Calculated properties

protolytic elimination of CH₃OH from Si(NH₂)(OCH₃)₃ + NH₃ to form Si(NH₂)₂(OCH₃)₂ in the gas phase
functional: transition-state theory with Eckart tunneling on PW6B95-D3(BJ)//ωB97X-D3(BJ)
remark: the same calculation in ωB97M-V missed its lab check on rates
log10 of the rate constant in cm³ molecule⁻¹ s⁻¹ (100 °C, high-pressure limit): -29.8
log10 of the rate constant in cm³ molecule⁻¹ s⁻¹ (200 °C, high-pressure limit): -26.7
log10 of the rate constant in cm³ molecule⁻¹ s⁻¹ (300 °C, high-pressure limit): -24.5
log10 of the rate constant in cm³ molecule⁻¹ s⁻¹ (400 °C, high-pressure limit): -23.0

the gas-phase insertion Pt(MeCp)(CH3)3 + SiHCl → Pt(SiHClCH3)(MeCp)(CH3)2
functional: transition-state theory with Eckart tunneling on ωB97M-V//ωB97X-D3(BJ)
remark: this method missed its lab check on rates; may be far slower at low pressure
log10 of the rate constant in cm³ molecule⁻¹ s⁻¹ (100 °C, high-pressure limit): -19.2
log10 of the rate constant in cm³ molecule⁻¹ s⁻¹ (200 °C, high-pressure limit): -18.4
log10 of the rate constant in cm³ molecule⁻¹ s⁻¹ (300 °C, high-pressure limit): -17.9
log10 of the rate constant in cm³ molecule⁻¹ s⁻¹ (400 °C, high-pressure limit): -17.5

HfI₄ + HN(CH₃)₂ → Hf(N(CH₃)₂)I3 + HI (protonolysis, gas phase)
functional: transition-state theory with Eckart tunneling on ωB97M-V//ωB97X-D3(BJ)
remark: this method missed its lab check on rates
log10 of the rate constant in cm³ molecule⁻¹ s⁻¹ (100 °C, high-pressure limit): -20.8
log10 of the rate constant in cm³ molecule⁻¹ s⁻¹ (200 °C, high-pressure limit): -19.3
log10 of the rate constant in cm³ molecule⁻¹ s⁻¹ (300 °C, high-pressure limit): -18.3
log10 of the rate constant in cm³ molecule⁻¹ s⁻¹ (400 °C, high-pressure limit): -17.6

protolytic elimination of CH₄ from W(CH₃)₆ + N₂H₄ to form W(NH₂NH)(CH₃)₅ in the gas phase
functional: transition-state theory with Eckart tunneling on r2SCAN-D4//ωB97X-D3(BJ)
remark: the same calculation in ωB97M-V missed its lab check on rates
log10 of the rate constant in cm³ molecule⁻¹ s⁻¹ (100 °C, high-pressure limit): -23.3
log10 of the rate constant in cm³ molecule⁻¹ s⁻¹ (200 °C, high-pressure limit): -21.9
log10 of the rate constant in cm³ molecule⁻¹ s⁻¹ (300 °C, high-pressure limit): -20.9
log10 of the rate constant in cm³ molecule⁻¹ s⁻¹ (400 °C, high-pressure limit): -20.1

gas-phase protolysis Pt(CH3)CpF2 + HF → PtCpF3 + CH4
functional: transition-state theory with Eckart tunneling on PW6B95-D3(BJ)//ωB97X-D3(BJ)
remark: the same calculation in ωB97M-V missed its lab check on rates
log10 of the rate constant in cm³ molecule⁻¹ s⁻¹ (100 °C, high-pressure limit): -41.9
log10 of the rate constant in cm³ molecule⁻¹ s⁻¹ (200 °C, high-pressure limit): -35.7
log10 of the rate constant in cm³ molecule⁻¹ s⁻¹ (300 °C, high-pressure limit): -31.7
log10 of the rate constant in cm³ molecule⁻¹ s⁻¹ (400 °C, high-pressure limit): -28.8

gas-phase Ni(acac)2 + NH₂ -> Ni(CH₃C(O)CHC(CH₂)O)(acac) + NH₃, acac: acetylacetonate
functional: transition-state theory with Eckart tunneling on PW6B95-D3(BJ)//ωB97X-D3(BJ)
remark: not checked against measurements; a ground state's spin is unsure
log10 of the rate constant in cm³ molecule⁻¹ s⁻¹ (100 °C, high-pressure limit): -16.2
log10 of the rate constant in cm³ molecule⁻¹ s⁻¹ (200 °C, high-pressure limit): -15.8
log10 of the rate constant in cm³ molecule⁻¹ s⁻¹ (300 °C, high-pressure limit): -15.5
log10 of the rate constant in cm³ molecule⁻¹ s⁻¹ (400 °C, high-pressure limit): -15.2

metathesis reaction WH(O)Cl₃ + SiH₄ → WH₂(O)Cl₂ + SiH₃Cl in the gas phase
functional: transition-state theory with Eckart tunneling on ωB97M-V//ωB97X-D3(BJ) (ωB97X-V for some structures)
remark: not checked against measurements; part of the path wasn't followed, so the barrier may be higher
log10 of the rate constant in cm³ molecule⁻¹ s⁻¹ (100 °C, high-pressure limit): -23.7
log10 of the rate constant in cm³ molecule⁻¹ s⁻¹ (200 °C, high-pressure limit): -21.6
log10 of the rate constant in cm³ molecule⁻¹ s⁻¹ (300 °C, high-pressure limit): -20.2
log10 of the rate constant in cm³ molecule⁻¹ s⁻¹ (400 °C, high-pressure limit): -19.1

bimolecular gas-phase abstraction step Cl + Si(CH₃)₄ → Si(CH₂)(CH₃)₃ + HCl
functional: transition-state theory with Eckart tunneling on CCSD(T)//ωB97X-D3(BJ)
remark: this method's rates of abstraction were about tenfold off measurements
log10 of the rate constant in cm³ molecule⁻¹ s⁻¹ (100 °C, high-pressure limit): -10.3
log10 of the rate constant in cm³ molecule⁻¹ s⁻¹ (200 °C, high-pressure limit): -10.4
log10 of the rate constant in cm³ molecule⁻¹ s⁻¹ (300 °C, high-pressure limit): -10.5
log10 of the rate constant in cm³ molecule⁻¹ s⁻¹ (400 °C, high-pressure limit): -10.5

metathesis reaction SiF₄ + SiCl(CH₃)₃ → SiClF₃ + SiF(CH₃)₃ in the gas phase
functional: transition-state theory with Eckart tunneling on ωB97M-V//ωB97X-D3(BJ)
remark: not checked against measurements
log10 of the rate constant in cm³ molecule⁻¹ s⁻¹ (100 °C, high-pressure limit): -35.5
log10 of the rate constant in cm³ molecule⁻¹ s⁻¹ (200 °C, high-pressure limit): -31.0
log10 of the rate constant in cm³ molecule⁻¹ s⁻¹ (300 °C, high-pressure limit): -28.1
log10 of the rate constant in cm³ molecule⁻¹ s⁻¹ (400 °C, high-pressure limit): -26.0

gas-phase protolysis Pt(MeCp)(CH3)3 + (CH3)2NNH2 → Pt(CH3N(CH3)NH)(MeCp)(CH3)2 + CH4
functional: transition-state theory with Eckart tunneling on r2SCAN-D4//ωB97X-D3(BJ)
remark: the same calculation in ωB97M-V missed its lab check on rates
log10 of the rate constant in cm³ molecule⁻¹ s⁻¹ (100 °C, high-pressure limit): -39.4
log10 of the rate constant in cm³ molecule⁻¹ s⁻¹ (200 °C, high-pressure limit): -34.7
log10 of the rate constant in cm³ molecule⁻¹ s⁻¹ (300 °C, high-pressure limit): -31.5
log10 of the rate constant in cm³ molecule⁻¹ s⁻¹ (400 °C, high-pressure limit): -29.2

protolytic elimination of HBr from MoO₂(NH₂)Br + NH₃ to form MoO₂(NH₂)₂ in the gas phase
functional: transition-state theory with Eckart tunneling on CCSD(T)//ωB97X-D3(BJ)
remark: the same calculation in ωB97M-V missed its lab check on rates; its basis overbinds saddles with such heavy atoms, so the barrier is probably too low
log10 of the rate constant in cm³ molecule⁻¹ s⁻¹ (100 °C, high-pressure limit): -22.3
log10 of the rate constant in cm³ molecule⁻¹ s⁻¹ (200 °C, high-pressure limit): -20.4
log10 of the rate constant in cm³ molecule⁻¹ s⁻¹ (300 °C, high-pressure limit): -19.2
log10 of the rate constant in cm³ molecule⁻¹ s⁻¹ (400 °C, high-pressure limit): -18.3

gas-phase reaction Si(CH3)2(N(CH3)2)2 + SiCl(OSiH3)3 → SiCl(CH3)2(N(CH3)2) + Si(OSiH3)3(N(CH3)2), second reactant: a molecular model of a chloride; surface modeled: silica
functional: transition-state theory with Eckart tunneling on r2SCAN-D4//ωB97X-D3(BJ)
remark: not checked against measurements; part of the path wasn't followed, so the barrier may be higher
log10 of the rate constant in cm³ molecule⁻¹ s⁻¹ (100 °C, high-pressure limit): -31.7
log10 of the rate constant in cm³ molecule⁻¹ s⁻¹ (200 °C, high-pressure limit): -28.8
log10 of the rate constant in cm³ molecule⁻¹ s⁻¹ (300 °C, high-pressure limit): -26.8
log10 of the rate constant in cm³ molecule⁻¹ s⁻¹ (400 °C, high-pressure limit): -25.4

the gas-phase protolysis HfCl4 + CH3SH → Hf(CH3S)Cl3 + HCl
functional: transition-state theory with Eckart tunneling on CCSD(T)//ωB97X-D3(BJ)
remark: the same calculation in ωB97M-V missed its lab check on rates; its basis overbinds saddles with such heavy atoms, so the barrier is probably too low
log10 of the rate constant in cm³ molecule⁻¹ s⁻¹ (100 °C, high-pressure limit): -22.7
log10 of the rate constant in cm³ molecule⁻¹ s⁻¹ (200 °C, high-pressure limit): -20.8
log10 of the rate constant in cm³ molecule⁻¹ s⁻¹ (300 °C, high-pressure limit): -19.6
log10 of the rate constant in cm³ molecule⁻¹ s⁻¹ (400 °C, high-pressure limit): -18.7

protolytic elimination of H₂ from SiH(CH₃)₃ + CH₃CH₂OH to form Si(CH₃)₃(OCH₂CH₃) in the gas phase
functional: transition-state theory with Eckart tunneling on r2SCAN-D4//ωB97X-D3(BJ)
remark: the same calculation in ωB97M-V missed its lab check on rates
log10 of the rate constant in cm³ molecule⁻¹ s⁻¹ (100 °C, high-pressure limit): -32.4
log10 of the rate constant in cm³ molecule⁻¹ s⁻¹ (200 °C, high-pressure limit): -28.7
log10 of the rate constant in cm³ molecule⁻¹ s⁻¹ (300 °C, high-pressure limit): -26.2
log10 of the rate constant in cm³ molecule⁻¹ s⁻¹ (400 °C, high-pressure limit): -24.4

protolytic elimination of HCl from PtClF(CO)₂ + HF to form PtF₂(CO)₂ in the gas phase
functional: transition-state theory with Eckart tunneling on PW6B95-D3(BJ)//ωB97X-D3(BJ)
remark: the same calculation in ωB97M-V missed its lab check on rates
log10 of the rate constant in cm³ molecule⁻¹ s⁻¹ (100 °C, high-pressure limit): -25.8
log10 of the rate constant in cm³ molecule⁻¹ s⁻¹ (200 °C, high-pressure limit): -23.1
log10 of the rate constant in cm³ molecule⁻¹ s⁻¹ (300 °C, high-pressure limit): -21.4
log10 of the rate constant in cm³ molecule⁻¹ s⁻¹ (400 °C, high-pressure limit): -20.1

gas-phase reaction HN(CH3)2 + SiCl(OSiH3)3 → HCl + Si(OSiH3)3(N(CH3)2), second reactant: a molecular model of a chloride; surface modeled: silica
functional: transition-state theory with Eckart tunneling on r2SCAN-D4//ωB97X-D3(BJ)
remark: not checked against measurements; overstated, as the saddle lies below the reactants
log10 of the rate constant in cm³ molecule⁻¹ s⁻¹ (100 °C, high-pressure limit): -18.1
log10 of the rate constant in cm³ molecule⁻¹ s⁻¹ (200 °C, high-pressure limit): -17.7
log10 of the rate constant in cm³ molecule⁻¹ s⁻¹ (300 °C, high-pressure limit): -17.4
log10 of the rate constant in cm³ molecule⁻¹ s⁻¹ (400 °C, high-pressure limit): -17.2